Calculated properties

| formula | space group | system | method | remark | density of states within about 0.4 eV of the Fermi level [states/eV per atom] | spin polarisation near the Fermi level [%] | largest spin moment on one atom [μB] |
|---|---|---|---|---|---|---|---|
| CaTaNbFe3 | I4/mmm | on the lattice of CaTaNbRu3 | PBEsol | doubtful | 1.165 | -2.85 | 0.905 |